Calculated properties

Q: What does DFT-r2SCAN give for HfCuSi (P4/nmm)?
A: The Hf 5d electron count per atom (filled states) is 3.2, the centroid of the occupied Hf 5d PDOS (E_F = 0) is -2.40 eV, the Cu 3d electron count per atom (filled states) is 9.7, the centroid of the occupied Cu 3d PDOS (E_F = 0) is -3.85 eV, the Si 3p electron count per atom (filled states) is 3.3 and the centroid of the occupied Si 3p PDOS (E_F = 0) is -3.56 eV.

Task: estimate the r²SCAN+U result for PbV6O11 (Cc).
Answer: O 2p electron count per atom (filled states) 5.0 and normalized first moment of the occupied O 2p projected density of states about the VBM -4.58 eV

Q: What does DFT-r2SCAN give for Ra2AcTaO6 (C2/m)?
A: The Ac 6d electron count per atom (filled states) is 1.3, the normalized first moment of the occupied Ac 6d projected density of states about the VBM is -2.43 eV, the Ac 5f electron count per atom (filled states) is 0.6, the normalized first moment of the occupied Ac 5f projected density of states about the VBM is -1.93 eV, the Ta 5d electron count per atom (filled states) is 2.4 and the normalized first moment of the occupied Ta 5d projected density of states about the VBM is -2.98 eV.

Task: estimate the r²SCAN+U result for LaCu3Pd4O12 (Im-3).
Answer: La 5d electron count per atom (filled states) 1.1, centroid of the occupied La 5d PDOS (E_F = 0) -4.16 eV, La 4f electron count per atom (filled states) 0.2, centroid of the occupied La 4f PDOS (E_F = 0) -2.91 eV, Cu 3d electron count per atom (filled states) 9.2 and centroid of the occupied Cu 3d PDOS (E_F = 0) -4.19 eV

Task: estimate the r²SCAN+rVV10 result for La4AsN2Te2 (C2/m).
Answer: As 4p electron count per atom (filled states) 3.6, normalized first moment of the occupied As 4p projected density of states about the VBM -1.36 eV, N 2p electron count per atom (filled states) 3.8, normalized first moment of the occupied N 2p projected density of states about the VBM -1.47 eV, Te 5s electron count per atom (filled states) 1.7 and normalized first moment of the occupied Te 5s projected density of states about the VBM -10.15 eV

Task: estimate the DFT-r2SCAN result for YMgInGe2 (P3m1).
Answer: Ge 4s electron count per atom (filled states) 1.4, centroid of the occupied Ge 4s PDOS (E_F = 0) -9.00 eV, Ge 4p electron count per atom (filled states) 3.5 and centroid of the occupied Ge 4p PDOS (E_F = 0) -2.80 eV

Task: estimate the DFT-r2SCAN result for Rh2SnAs (P21/m).
Answer: Rh 4d electron count per atom (filled states) 8.3, centroid of the occupied Rh 4d PDOS (E_F = 0) -2.87 eV, Sn 5s electron count per atom (filled states) 1.4, centroid of the occupied Sn 5s PDOS (E_F = 0) -7.95 eV, Sn 5p electron count per atom (filled states) 2.5 and centroid of the occupied Sn 5p PDOS (E_F = 0) -3.56 eV

Q: What does DFT-r2SCAN give for Cs3Gd(PO4)2 (P21)?
A: The P 3p electron count per atom (filled states) is 1.1, the normalized first moment of the occupied P 3p projected density of states about the VBM is -4.47 eV, the O 2p electron count per atom (filled states) is 5.1 and the normalized first moment of the occupied O 2p projected density of states about the VBM is -2.19 eV.

Task: estimate the r²SCAN+rVV10 result for ordered RbIn0.5Al0.5Se2 (Fddd).
Answer: Se 4p electron count per atom (filled states) 4.8 and normalized first moment of the occupied Se 4p projected density of states about the VBM -1.64 eV

Task: estimate the DFT-r2SCAN result for K2Hf3OF12 (R-3m).
Answer: F 2p electron count per atom (filled states) 5.6 and normalized first moment of the occupied F 2p projected density of states about the VBM -2.09 eV

Q: What does DFT-r2SCAN give for Y6IrS5 (C2/m)?
A: The Y 4d electron count per atom (filled states) is 2.1, the Ir 5d electron count per atom (filled states) is 8.1, the centroid of the occupied Ir 5d PDOS (E_F = 0) is -2.69 eV, the S 3p electron count per atom (filled states) is 4.7 and the centroid of the occupied S 3p PDOS (E_F = 0) is -5.01 eV.

Task: estimate the DFT-r2SCAN result for shandite Ni3Pb2S2.
Answer: S 3p electron count per atom (filled states) 4.6 and centroid of the occupied S 3p PDOS (E_F = 0) -4.40 eV

Q: What does DFT-r2SCAN give for KCu(CO3)2 (R-3)?
A: The K 3p electron count per atom (filled states) is 6.0, the normalized first moment of the occupied K 3p projected density of states about the VBM is -11.23 eV, the Cu 3d electron count per atom (filled states) is 9.0, the normalized first moment of the occupied Cu 3d projected density of states about the VBM is -3.19 eV, the C 2p electron count per atom (filled states) is 1.4 and the normalized first moment of the occupied C 2p projected density of states about the VBM is -6.17 eV.

Q: What does r²SCAN+rVV10 give for C16H18OS (P-1)?
A: The S 3p electron count per atom (filled states) is 2.8 and the normalized first moment of the occupied S 3p projected density of states about the VBM is -4.52 eV.

Q: What does DFT-r2SCAN give for LaYCo2Ge2C (Cm)?
A: The Ge 4s electron count per atom (filled states) is 1.4, the centroid of the occupied Ge 4s PDOS (E_F = 0) is -8.96 eV, the Ge 4p electron count per atom (filled states) is 3.0, the centroid of the occupied Ge 4p PDOS (E_F = 0) is -3.00 eV, the C 2p electron count per atom (filled states) is 3.2 and the centroid of the occupied C 2p PDOS (E_F = 0) is -4.06 eV.

Q: What does DFT-r2SCAN give for MgHf2Ti (P4/mmm)?
A: The Hf 5d electron count per atom (filled states) is 3.3, the centroid of the occupied Hf 5d PDOS (E_F = 0) is -1.40 eV, the Ti 3d electron count per atom (filled states) is 2.8 and the centroid of the occupied Ti 3d PDOS (E_F = 0) is -1.32 eV.

Task: estimate the r²SCAN+rVV10 result for NaInThBr6 (P-31c).
Answer: Br 4p electron count per atom (filled states) 5.4 and normalized first moment of the occupied Br 4p projected density of states about the VBM -2.49 eV

Q: What does DFT-r2SCAN give for BiInF4 (I41/amd)?
A: The Bi 6s electron count per atom (filled states) is 1.9, the normalized first moment of the occupied Bi 6s projected density of states about the VBM is -9.74 eV, the Bi 6p electron count per atom (filled states) is 1.0, the normalized first moment of the occupied Bi 6p projected density of states about the VBM is -6.03 eV, the In 5s electron count per atom (filled states) is 1.8 and the normalized first moment of the occupied In 5s projected density of states about the VBM is -1.48 eV.

Q: What does DFT-r2SCAN give for Sc12Fe6Ga (Im-3)?
A: The Ga 4p electron count per atom (filled states) is 3.0 and the centroid of the occupied Ga 4p PDOS (E_F = 0) is -1.75 eV.

Q: What does DFT-r2SCAN give for Mo2Cr3B4 (P21/c)?
A: The Mo 4d electron count per atom (filled states) is 5.1, the centroid of the occupied Mo 4d PDOS (E_F = 0) is -3.78 eV, the Cr 3d electron count per atom (filled states) is 5.1, the centroid of the occupied Cr 3d PDOS (E_F = 0) is -2.87 eV, the B 2p electron count per atom (filled states) is 2.5 and the centroid of the occupied B 2p PDOS (E_F = 0) is -4.71 eV.

Q: What does DFT-r2SCAN give for TiV2Ir (F-43m)?
A: The Ti 3d electron count per atom (filled states) is 2.9, the centroid of the occupied Ti 3d PDOS (E_F = 0) is -2.18 eV, the V 3d electron count per atom (filled states) is 4.0, the centroid of the occupied V 3d PDOS (E_F = 0) is -1.66 eV, the Ir 5d electron count per atom (filled states) is 7.9 and the centroid of the occupied Ir 5d PDOS (E_F = 0) is -3.88 eV.

Q: What does r²SCAN+U give for Li2NiW2O8 (P-1)?
A: The Ni 3d electron count per atom (filled states) is 8.2, the normalized first moment of the occupied Ni 3d projected density of states about the VBM is -2.29 eV, the W 5d electron count per atom (filled states) is 3.0, the normalized first moment of the occupied W 5d projected density of states about the VBM is -4.23 eV, the O 2p electron count per atom (filled states) is 4.9 and the normalized first moment of the occupied O 2p projected density of states about the VBM is -2.64 eV.

Q: What does r²SCAN+U give for Na2AgMnCl5 (Cmc21)?
A: The Ag 4d electron count per atom (filled states) is 9.9, the normalized first moment of the occupied Ag 4d projected density of states about the VBM is -1.68 eV, the Mn 3d electron count per atom (filled states) is 5.2, the normalized first moment of the occupied Mn 3d projected density of states about the VBM is -3.10 eV, the Cl 3p electron count per atom (filled states) is 5.7 and the normalized first moment of the occupied Cl 3p projected density of states about the VBM is -2.58 eV.

Q: What does DFT-r2SCAN give for Mg2CuAl3 (P63/mmc)?
A: The Cu 3d electron count per atom (filled states) is 9.7, the centroid of the occupied Cu 3d PDOS (E_F = 0) is -4.03 eV, the Al 3p electron count per atom (filled states) is 2.8 and the centroid of the occupied Al 3p PDOS (E_F = 0) is -3.84 eV.